Calculated properties

r²SCAN+rVV10//rev-vdW-DF2 run on decomposition of surface-bound CH₃C(O)O to surface-bound CH₂C(O)O and hydrogen adatom on Ir(111) (remark: the same calculation in rev-vdW-DF2 missed its lab check) finished: activation energy (E_a) relative to the adsorbed reactant state = 1.21 eV
optB88-vdW//rev-vdW-DF2 run on SiCl₃I_ad → SiCl₃_ad + I_ad on TiSi₂(021) (C49 phase, Si termination, axes b > c > a) (remark: the same calculation in rev-vdW-DF2 missed its lab check) finished: activation energy (E_a) relative to the adsorbed reactant state = 0.15 eV, apparent activation energy relative to the gas-phase reactant = -0.39 eV
optB88-vdW//rev-vdW-DF2 run on the reaction Mo(N(CH3)2)3* → Mo(N(CH3)2)2* + N(CH3)2* on Mo(321) (remark: the same calculation in rev-vdW-DF2 missed its lab check) finished: activation energy (E_a) relative to the adsorbed reactant state = 0.02 eV
RPBE//rev-vdW-DF2 run on bond scission in CH₂C(CH)CH* yielding CHC(CH)CH* + H* on hexagonal MoSi₂(101̄1) terminated by Si atoms (remark: a much lower path may exist) finished: activation energy (E_a) relative to the adsorbed reactant state = 1.09 eV
RPBE//rev-vdW-DF2 run on bond cleavage in MoO₂Br* yielding MoOBr* and O* on the Mo/N-terminated (001) facet of β-phase Mo₂N finished: activation energy (E_a) relative to the adsorbed reactant state = 1.01 eV
rev-vdW-DF2 run on MoF₄_ads → MoF₃_ads + F_ads on silicon-terminated Mo₃Si(110) (remark: this method missed its lab check; a bond is so stretched that an adsorbate may be little more than its pieces) finished: activation energy (E_a) relative to the adsorbed reactant state = 0.13 eV
RPBE//rev-vdW-DF2 run on reaction Co(tmeda)Cl* → Co(tmeda)* + Cl* on Co/Si-terminated CoSi(100), tmeda: tetramethylethylenediamine finished: activation energy (E_a) relative to the adsorbed reactant state = 0.33 eV
rev-vdW-DF2 run on reaction Ru(C6H6)(chd)* → Ru(cyclo[CCHCHCHCHCH])(chd)* + H* on Al-terminated RuAl(100), chd: 1,3-cyclohexadiene (remark: this method missed its lab check; the barrier may be too low, as DFT didn't follow the whole path) finished: activation energy (E_a) relative to the adsorbed reactant state = 0.66 eV, apparent activation energy relative to the gas-phase reactant = 0.03 eV